Computed values

Q: What does DFT-PBEsol give for PtNiSi2 in P4mm?
A: The a-axis length is 3.266 Å and the unit-cell edge length c is 4.848 Å.

Q: What does r²SCAN+rVV10 give for Au substituting for Co (Au_Co) (site 2 of 2) in Co₄NiSi₁₀ in P1̄ (1 in 8) (remark: doubtful: it includes the strain energy of another functional's geometry)?
A: The substitutional energy is 2.13 eV.

Task: estimate the DFT (LDA) result for In₃Ga₂P₃As₂ in R3m (remark: doubtful: it includes the strain energy of another functional's geometry).
Answer: E_f -0.24 eV per atom

Task: estimate the DFT-r2SCAN result for CSi₃ in C2/m.
Answer: density of states N(E) averaged over approximately EF ± 0.4 eV 0.115 states/eV per atom

Q: What does WC give for the (001) surface of Cu2Sb in P4/nmm (6.2 Å film) (remark: doubtful: it includes the strain energy of another functional's geometry)?
A: The γ_surf is 0.60 J m⁻².

Q: What does PET-OMat-S (machine-learned potential) give for a neutral S vacancy (V_S) in iron(II) sulfide (FeS) in P4/nmm (32-atom cell, Fe-rich) (remark: doubtful: it includes the strain energy of another functional's geometry)?
A: The E_form is 2.96 eV.

Task: estimate the RPBE result for a (001) slab of tungsten (W) (about 8 Å thick, with Mo for the outermost W).
Answer: density of states N(E) averaged over approximately EF ± 0.2 eV 0.802 states/eV per atom

Task: estimate the PBE+D4 result for HInO₂ (100) in Pmn2₁ (6.7 Å film).
Answer: electron affinity (EA) 5.09 eV

Task: estimate the PET-OMat-S (machine-learned potential) result for zinc silicon nitride (ZnSiN₂) in P3m1.
Answer: compression modulus 162 GPa

Task: estimate the DFT (LDA) result for GaAl₂N₃ (112̄0) in P3̄m1 (8.7 Å film).
Answer: electron affinity (EA) 4.36 eV

Task: estimate the r²SCAN+rVV10 result for GeSiO₄ in I4₁md.
Answer: cell volume per atom 8.5 Å³ per atom

Q: What does DFT-PBE give for the (010) surface of indium monosulfide (InS) in Pnnm (5.3 Å film)?
A: The vacuum work function is 4.68 eV.